Simulation summary

When an extra B atom in amorphous Al60Ti40 (in one cell, at the most stable site, with nearby atoms Al 2.18, Al 2.23, Ti 2.34, Ti 2.38, Ti 2.41, Al 2.42, Ti 2.42, Al 2.44 Å away, without zero-point energy) is calculated with r2SCAN meta-GGA (remark: not checked against measurements; a site's energy may be too low, if the glass itself settled; a most stable site has a host atom moved to another place, and a lower one may have been missed; a learned potential made the glass), the solution energy per atom at the lowest-energy site, referenced to α-rhombohedral B is -1.02 eV. We ran RPBE on rescaled r2SCAN geometries on a single S atom inserted into amorphous Ta2N (in one cell, at the most stable site, with nearby atoms Ta 2.57, Ta 2.57, Ta 2.58, Ta 2.62, Ta 2.66, Ta 2.66 Å away, without zero-point energy) (remark: not checked against measurements; a most stable site has a host atom moved to another place, and a lower one may have been missed; a learned potential made the glass) and found that its ΔE_sol per atom from triplet S2(g) at the lowest-energy site is -2.16 eV. When a single H atom inserted into amorphous W64B20N16 (in one cell, at the most stable site, with nearby atoms W 1.85, W 1.88, B 2.26 Å away, without zero-point energy) is calculated with PBEsol on rescaled r2SCAN geometries (remark: not checked against measurements; a learned potential made the glass), the solution energy per atom at the most stable site relative to H2 gas is -0.18 eV. When a single He atom inserted into amorphous Ru50Ta50 (in one cell, at the most stable site, with nearby atoms Ta 1.89, Ta 2.22, Ru 2.37 Å away, without zero-point energy) is calculated with RPBE on rescaled r2SCAN geometries (remark: not checked against measurements; a learned potential made the glass), the lowest solution energy per atom vs. He gas is 2.96 eV.